Crystal, System, Method, Remark, Result
"Si(111) with one Si-H bond per outermost atom, of which 2.6 per nm² are converted to Si-I", "recoil ejection of I from the surface, outermost I coordinated to 1 Si of the surface, one run after a 4.287 eV kick straight out along the normal, lateral cell area 1.15 nm², 0 K", r²SCAN molecular dynamics, -, rise in potential energy 20.59 fs into the simulation 0.62 eV; rise in potential energy 44.79 fs into the simulation 1.50 eV; rise in potential energy 73.39 fs into the simulation 2.47 eV; rise in potential energy 108.59 fs into the simulation 3.31 eV; rise in potential energy 159.19 fs into the simulation 3.30 eV
α-quartz SiO2(0001) hydroxylated with 9.7 geminal silanols per nm², "one impact of a neutral 25 eV Ar atom, incidence angle 0°, b = 1.53 Å from the topmost O and b = 1.77 Å from H 0.1 Å below the top, T_slab = 0 K, depth below the uppermost host atom, negative above", r²SCAN molecular dynamics, "the total energy wasn't well conserved; one trajectory, not a mean", rise in potential energy 1.2 fs into the simulation -0.02 eV; rise in potential energy 7.1 fs into the simulation 0.09 eV; rise in potential energy 13 fs into the simulation 0.88 eV; rise in potential energy 19 fs into the simulation 3.22 eV; rise in potential energy 25.3 fs into the simulation 5.46 eV; rise in potential energy 32.4 fs into the simulation 10.15 eV
pristine W(110) after an uptake of 10.6 H atoms nm⁻², "recoil ejection of WH from the surface, WH kicked as a unit along the outward surface normal, shared ligands included, bound by 10 W-W, 2 W-H and 2 H-W bonds, W 1.06 Å below the topmost atom, 0.85 nm² supercell, T = 0 K, one 11.46 eV recoil trajectory", r²SCAN molecular dynamics, -, rise in potential energy 170.28 fs into the simulation 9.94 eV; rise in potential energy 222.61 fs into the simulation 10.04 eV; rise in potential energy 281.18 fs into the simulation 10.01 eV
reconstructed clean monoclinic HfO2(001) after O → 2 F replacement at a density of 2.8 per nm², "recoil ejection of HfF from the surface, collective outward surface-normal recoil of 21.16 eV on HfF with its co-shared ligands, 4 Hf-O, 1 Hf-F and 1 F-Hf substrate bonds, Hf 1.21 Å below the highest atom, 1.06 nm² cell, 0 K, one trajectory", r²SCAN molecular dynamics, -, rise in potential energy 13.07 fs into the simulation 1.97 eV; rise in potential energy 23.72 fs into the simulation 3.54 eV; rise in potential energy 37.65 fs into the simulation 5.84 eV; rise in potential energy 52.64 fs into the simulation 8.49 eV; rise in potential energy 69.54 fs into the simulation 11.10 eV; rise in potential energy 90.71 fs into the simulation 11.87 eV